DFT results

reaction Rh(CH2CHCH2)3(g) + 1/2 [Al(N(CH3)2)3]2(g) → RhAl(s) + 3 CH3CHCH2(g) + 3 HCN(g) + 3 CH4(g) by rev-vdW-DF2 (remark: this method missed its lab check, putting depositions too far uphill) => electronic contribution to the reaction energy 1.53 eV, reaction Gibbs energy at 200 °C with all gaseous species at partial pressures of 1 bar -4.87 eV, reaction Gibbs energy at 300 °C with all gaseous species at partial pressures of 1 bar -6.07 eV, reaction Gibbs energy at 400 °C with all gaseous species at partial pressures of 1 bar -7.27 eV